DFT results

## CsLiH4SO5 in Cm, +3% biaxial strain in the (001) plane
GGA-PBE results
remark: doubtful
hole mass (harmonic mean over directions): 3.419 m_e

## GaAgBr4, sheet
GGA-PBE results
remark: doubtful
hole mass (harmonic mean over directions): 1.178 m_e